Calculated properties

* Ca3SnSe4 (Pmmm): the study of doping limits (r2SCAN+rVV10, against HSE06's band edges) p-type doping limit above the valence-band top -1.14 eV, n-type doping limit below the conduction-band bottom 1.04 eV
* Ba₃SnO₅ (No. 38): the study of doping limits (r2SCAN, against HSE06's band edges) p-type doping limit above the valence-band top 0.63 eV
* Ba₂ThS₄ (No. 122): the study of doping limits (r2SCAN, against HSE06's band edges) p-type doping limit above the valence-band top 0.99 eV, n-type doping limit below the conduction-band bottom 0.63 eV, higher doping limit 0.99 eV
* ZnZrN2 (Pna21): the study of doping limits (r2SCAN, against HSE06's band edges) p-type doping limit above the valence-band top 1.46 eV, n-type doping limit below the conduction-band bottom 1.29 eV, lower doping limit 1.29 eV
* zinc-blende boron monophosphide: the study of doping limits (r2SCAN, against HSE06's band edges) p-type doping limit above the valence-band top -0.94 eV, n-type doping limit below the conduction-band bottom -1.01 eV
* K₂ZrTe₃ (No. 11): the study of doping limits (r2SCAN, against HSE06's band edges) p-type doping limit above the valence-band top -0.17 eV, n-type doping limit below the conduction-band bottom -0.39 eV
* SnSbSe₂Cl (No. 62): the study of doping limits (r2SCAN+rVV10, against HSE06's band edges) p-type doping limit above the valence-band top 0.50 eV, n-type doping limit below the conduction-band bottom 0.584 eV
* CsCuSe4 (P212121): the study of doping limits (r2SCAN+rVV10, against HSE06's band edges) p-type doping limit above the valence-band top -0.40 eV
* YSeS (No. 71): the study of doping limits (r2SCAN, against HSE06's band edges) p-type doping limit above the valence-band top 0.95 eV
* zinc-blende cadmium(II) telluride (No. 216): the study of doping limits (r2SCAN, against HSE06's band edges) p-type doping limit above the valence-band top -0.24 eV, n-type doping limit below the conduction-band bottom -0.43 eV
* Ba₂HgO₃ (No. 166): the study of doping limits (r2SCAN, against HSE06's band edges) p-type doping limit above the valence-band top 0.47 eV
* orthorhombic MgGeN2 (Pna21): the study of doping limits (r2SCAN+rVV10, against HSE06's band edges) p-type doping limit above the valence-band top 1.13 eV, n-type doping limit below the conduction-band bottom 0.63 eV, lower doping limit 0.63 eV
* SrGeSe₂ (No. 14): the study of doping limits (r2SCAN+rVV10, against HSE06's band edges) p-type doping limit above the valence-band top -0.01 eV, n-type doping limit below the conduction-band bottom 0.60 eV
* Ag₂S₃ (No. 43): the study of doping limits (r2SCAN, against HSE06's band edges) p-type doping limit above the valence-band top -0.41 eV
* InSbO4 (P2/c): the study of doping limits (r2SCAN, against HSE06's band edges) p-type doping limit above the valence-band top 1.95 eV, n-type doping limit below the conduction-band bottom -1.25 eV
* Sc₂MoO₆ (No. 150): the study of doping limits (r2SCAN, against HSE06's band edges) p-type doping limit above the valence-band top 2.35 eV, n-type doping limit below the conduction-band bottom 0.05 eV
* PtGeS (No. 29): the study of doping limits (r2SCAN, against HSE06's band edges) p-type doping limit above the valence-band top -0.40 eV, n-type doping limit below the conduction-band bottom -0.80 eV
* Sc₃BO₆ (No. 62): the study of doping limits (r2SCAN, against HSE06's band edges) p-type doping limit above the valence-band top 1.38 eV, n-type doping limit below the conduction-band bottom 1.12 eV
* kesterite-type copper zinc tin selenide: the study of doping limits (r2SCAN+rVV10, against HSE06's band edges) p-type doping limit above the valence-band top 0.06 eV, n-type doping limit below the conduction-band bottom 0.24 eV
* Cd3ZnS4 (Pmn21): the study of doping limits (r2SCAN, against HSE06's band edges) p-type doping limit above the valence-band top -0.13 eV, n-type doping limit below the conduction-band bottom -0.64 eV, higher doping limit -0.13 eV
* CdZn₃O₄ (No. 31): the study of doping limits (r2SCAN, against HSE06's band edges) p-type doping limit above the valence-band top 0.15 eV, n-type doping limit below the conduction-band bottom -1.73 eV
* SrGe₂P₂ (No. 105): the study of doping limits (r2SCAN+rVV10, against HSE06's band edges) p-type doping limit above the valence-band top 0.15 eV, n-type doping limit below the conduction-band bottom 0.17 eV
* AgInTeS (No. 9): the study of doping limits (r2SCAN, against HSE06's band edges) p-type doping limit above the valence-band top 0.08 eV, n-type doping limit below the conduction-band bottom -0.09 eV, higher doping limit 0.08 eV
* tristrontium aluminate (No. 161): the study of doping limits (r2SCAN, against HSE06's band edges) p-type doping limit above the valence-band top 1.60 eV
* CuHg₂AlS₄ (No. 121): the study of doping limits (r2SCAN, against HSE06's band edges) p-type doping limit above the valence-band top 0.55 eV, n-type doping limit below the conduction-band bottom 0.17 eV
* Ag₂HgGeTe₂S₂ (No. 31): the study of doping limits (r2SCAN+rVV10, against HSE06's band edges) p-type doping limit above the valence-band top 0.28 eV, n-type doping limit below the conduction-band bottom 0.361 eV
* BaGe₇N₁₀ (No. 7): the study of doping limits (r2SCAN, against HSE06's band edges) p-type doping limit above the valence-band top 0.98 eV
* CaGe₂O₅ (No. 2): the study of doping limits (r2SCAN, against HSE06's band edges) p-type doping limit above the valence-band top 1.13 eV, n-type doping limit below the conduction-band bottom 0.19 eV
* orthorhombic BeSiN2 (Pna21): the study of doping limits (r2SCAN+rVV10, against HSE06's band edges) p-type doping limit above the valence-band top 1.57 eV, n-type doping limit below the conduction-band bottom 1.70 eV
* PbTeO4 (Pbcn): the study of doping limits (r2SCAN, against HSE06's band edges) p-type doping limit above the valence-band top 0.71 eV
* Ag₂MgSiSe₄ (No. 82): the study of doping limits (r2SCAN, against HSE06's band edges) p-type doping limit above the valence-band top 0.38 eV, n-type doping limit below the conduction-band bottom 0.77 eV
* Al₂SnTe (No. 115): the study of doping limits (r2SCAN+rVV10, against HSE06's band edges) p-type doping limit above the valence-band top 0.12 eV, n-type doping limit below the conduction-band bottom -0.03 eV